We ran DFT (LDA) on orthorhombic WZr₂N₃ [Immm, orthorhombic] and found that its density of states within about 0.2 eV of the Fermi energy is 0.389 states/eV per atom.
When β-YAl3 [R-3m] is calculated with vdW-DF-cx, the volume per atom is 19.2 Å3/atom.
When NiPt5Fe2 [I4/mmm] (-3.6% biaxial strain in the (001) plane, other dimensions held) is calculated with DFT-r2SCAN (remark: without LO-TO splitting), the highest phonon wavenumber at q = 0 (without LO–TO splitting) is 268 1/cm.
When tetragonal germania is calculated with LAK, the calculated band-gap energy is 2.66 eV. As measured, it has a band gap of 4.68 eV (rutile).
When tetragonal AgNiTi₂ [P4mm, tetragonal] is calculated with DFT-PBEsol, the Θ_D (elastic) is 383.1 K.
When tetragonal ordered Sn₀.₁₂₅Ge₀.₇₅Si₀.₁₂₅ [I-4, tetragonal] (+3% biaxial strain parallel to (001)) is calculated with DFT (LDA), the volume per atom is 23.9 Å3/atom.
We ran r2SCAN+SOC on YInF4 [C2/c] (remark: doubtful: it includes the strain energy of another functional's geometry) and found that its formation energy from the elements is -3.52 eV per atom.
We ran DFT (LDA) on rhombohedral LuLi₃Br₆ [R3, rhombohedral] (remark: doubtful: it includes the strain energy of another functional's geometry) and found that its formation energy from the elements is -1.92 eV per atom.